Computed values

* [AlF2(H2O)4]⁺ + F⁻ ⇌ [AlF3(H2O)3] + H2O in water: ωB97M-V/SMD//B3LYP-D4 with no outer waters (remark: this method missed its lab check; the method's mean absolute error on like measurements is 8.1 log units) log10 of the stability constant at 25 °C 19.4, standard reaction Gibbs energy at 25 °C -111.0 kJ/mol
* EtCp* + O* → cyclo[C(CH2CH2)CHCHCHCH]* + OH* on Mo(110): harmonic transition-state theory on RPBE//rev-vdW-DF2 base-10 logarithm of the per-site forward rate constant in s⁻¹ at 200 °C and unit coverages -4.7, base-10 logarithm of the per-site forward rate constant in s⁻¹ at 300 °C and unit coverages -1.8, base-10 logarithm of the per-site forward rate constant in s⁻¹ at 400 °C and unit coverages 0.3, log₁₀(k_−1/s⁻¹), reverse step, per site with θ = 1 for each reacting adsorbate, T = 300 °C 7.5
* CoSi2 [Fm-3m], fluorite-type structure, under a constant hydrostatic tension of 2 GPa, in tension along [100], other stresses relaxed, stress and strain counted from the hydrostatic state: RPBE true stress σ at a tensile strain of 1% 1.05 GPa, true stress σ at a tensile strain of 2.5% 2.50 GPa, true stress σ at a tensile strain of 5% 4.70 GPa, true stress σ at a tensile strain of 7.5% 6.75 GPa, true stress σ at a tensile strain of 10% 8.62 GPa, true stress σ at a tensile strain of 12.5% 10.4 GPa
* silicon (Si), Ga-vacancy complex (V_Si–Ga_Si), charge 0, spin 1/2, about Cs symmetry, nucleus: Si with 4 Si at 2.36 Å, 3.83 Å from the atom with the most spin: PBEsol on HSE06 geometries site spin magnetisation (Voronoi-cell integration) 0.031 electrons
* non-crystalline InGaZnO4 formed by cooling at 270 kelvin per picosecond, O atom (bonded to 3 In and 1 Zn at 1.96 to 2.34 Å), defect-free, quenched sample 1: r2SCAN with semicore states (remark: such values missed their lab check; a learned potential made the glass) ¹⁷O quadrupole coupling constant (C_Q) -3.46 MHz
* amorphous Al2O3 film surface with an areal OH density of 7.2/nm², reaction Ru(tmm)(CO)3 → Ru(tmm)(CO)2* + CO (Ru(tmm)(CO)3 = tricarbonyl(trimethylenemethane)ruthenium) at a full inhibitor layer of acetic acid (bound by AcOH + OH* → C2H3O2* + H2O; 5.4 per nm²), 1.11 nm² cell: r2SCAN+rVV10 (remark: a surface atom is drawn up, over an unknown barrier; an unconfirmed saddle; one patch of a glass that a learned potential made; the reference layer relaxed to a lower form; the slab has a lower form) d(Ru–O) of the reacting pair at the TS 2.85 Å, d(Ru–C) of the reacting pair at the TS 2.86 Å
* gaseous Al(nPr)Cl2⁺, doublet, cation of: dichloro(propyl)aluminium: ωB97X-D3(BJ) Hirshfeld partial charge on aluminum 0.58 e, Hirshfeld charge on the propyl ligand 0.60 e, Hirshfeld partial charge on each chlorine atom -0.09 e, Hirshfeld spin population on the Al atom 0.13, Hirshfeld spin population on the propyl ligand 0.77, Hirshfeld spin population on each Cl atom 0.05
* β-silicon nitride, native Si interstitial, net spin 1 μB at charge -3 and 0 μB at charge -4, in a metastable form at charge -3: hybrid DFT (HSE06) (remark: an unsure charge correction; such barriers missed their lab check, and real ones can be far lower) classical electron-capture energy barrier from the crossing of the configuration-coordinate curves, initial charge -3 0.01 eV, nonradiative electron capture barrier in the Marcus approximation, charge state -3 before capture 0.01 eV
* CH2CO adsorbed on Ru(0001): r2SCAN+rVV10//rev-vdW-DF2 (remark: the same calculation in rev-vdW-DF2 missed its lab check on binding energies) harmonic Gibbs free energy of adsorption at 10 Pa and 200 °C -1.01 eV, harmonic Gibbs free energy of adsorption at 10 Pa and 300 °C -0.74 eV, harmonic Gibbs free energy of adsorption at 10 Pa and 400 °C -0.47 eV
* Zr2Be17 [R-3m], r2SCAN structure: r2SCAN + SOC areal ballistic conductance for transport normal to the (0001) plane 0.415 ×10¹⁵ S/m², areal ballistic conductance for transport normal to the (10-10) plane 0.407 ×10¹⁵ S/m², areal ballistic conductance for transport normal to the (11-20) plane 0.397 ×10¹⁵ S/m², areal ballistic conductance for transport normal to the (10-11) plane 0.408 ×10¹⁵ S/m²
* tetragonal (P42/nmc) Hf0.5Zr0.5O2 with Sc on 12.5% of the cation sites and compensating vacancies on 3.12% of the O sites, clamped to the polar phase's (111) plane at +2% biaxial strain, in its own lowest orientation, one quasi-random Hf14Zr14Sc4O62 cell: r2SCAN+rVV10 (remark: the tetragonal cell is distorted, and is tetragonal only on average) Q_Bader(Sc), mean 2.12 e, Q_Bader(Hf), mean 2.73 e, Q_Bader(Zr), mean 2.69 e, Q_Bader(O), mean -1.36 e
* glassy Ta2O5, one H2O molecule, at one cell's lowest site, centred 1.84 Å from the nearest atom of the undisturbed glass, closest contact H to O 1.55 Å: PBE0-D3(BJ) on r2SCAN+rVV10 geometries (remark: not checked against measurements; a learned potential made the glass; bonds of the glass change; for the intact gas, which may also react with the glass) ΔE_sol (free gas → dissolved state, negative if exothermic) -0.90 eV
* atomic Rh adsorbed on Si-terminated MnP-type RhSi(011) (axes b < a < c): optB88-vdW//rev-vdW-DF2 (remark: the same calculation in rev-vdW-DF2 missed its lab check) formation energy referenced to solid Rh 0.65 eV
* scission of surface-bound Zn(C2H5)F into surface-bound ZnF and C2H5 on Rh(111): rev-vdW-DF2 (remark: this method puts whole depositions too far uphill) ΔrE for separately adsorbed species -0.57 eV
* amorphous ternary oxide containing indium and gallium in a mole ratio of 1 to 2, O atom (bonded to 3 In; to 2 In and 1 Ga without the defect; 1.81 Å from the defect) at an O vacancy (charge +2; the missing O was bonded to 4 In; nearest metals In at 2.0 Å, In at 2.2 Å, In at 2.5 Å, Ga at 3.2 Å and In at 3.5 Å): DFT (r2SCAN) (remark: such values missed their lab check; a learned potential made the glass; includes a lasting rearrangement of the glass) ¹⁷O quadrupole coupling constant (C_Q) 3.10 MHz, ηQ 0.80
* an isolated pair of neutral Sc and Tc atoms, lowest electronic state found, classical scattering by the repulsive part of the potential, by centre-of-mass energy: scalar-relativistic r2SCAN (remark: not checked against measurements) momentum transfer cross-section σmt at a collision energy of 100 eV 3.65 Å², momentum transfer cross-section σmt at a collision energy of 300 eV 2.37 Å², momentum transfer cross-section σmt at a collision energy of 1000 eV 1.32 Å², momentum transfer cross-section σmt at a collision energy of 3000 eV 0.661 Å²